compound, system, method, remark, result
germanium-I, "Ti_i center, total magnetic moment 2 μB for q = +2 and 3 μB for q = +1", DFT-HSE06, "from an extrapolated curve; such barriers missed their lab check, and real ones can be far lower", "classical thermal barrier for hole capture from the 1D configuration-coordinate model, starting charge state +1 0.03 eV"
W_6 on TiN(111) with the next N plane completely substituted by NH groups, "most stable configuration found, no reaction with the surface", DFT-PBEsol, "the same calculation in r2SCAN+rVV10 missed its lab check; a larger cell may hold a lower, longer shape; rests on an intact structure that is metastable against reacting with the surface; an idealized termination", "energy released per atom when isolated adatoms aggregate into the cluster (positive if exothermic) 0.90 eV; single-atom removal energy, referenced to an isolated adatom on the surface 1.50 eV; energy per atom above the bulk-metal reference 2.76 eV; per-atom atomization energy of the supported cluster, to free atoms and the bare surface 6.39 eV; energy cost of dividing into two surface-bound clusters with 4 and 2 atoms 0.77 eV; energy cost of dividing into two surface-bound clusters with 3 and 3 atoms 2.63 eV"
"Si(111), with one Cl on each top Si atom, after adsorbing 1.7 Cl per nm²", "reaction HCl(g) → Cl(surface) + 1/2 H2(g), 1.15 nm² cell", rev-vdW-DF2//r2SCAN+rVV10, "r2SCAN+rVV10 missed its lab check on metals; a rebuilt layer, which a real surface needn't reach", "coverage-averaged reaction energy, 0 → this coverage 0.45 eV"
"AlN(10-10), with one NH2 on each top Al and one H on each top N", "band of the Si-N stretch of NH bonded to Al and Si (mixed with the skeletal bend at Si bonded to three C and N; bend of NH bonded to three Al; one mode per cell) at the reacting site after the step N-H* + SiMe3(NMe2) → N-SiMe3* + HNMe2, 0.9 nm² cell", rev-vdW-DF2, the product may have lower forms, d_avg of the bonds involved in the stretching mode 1.750 Å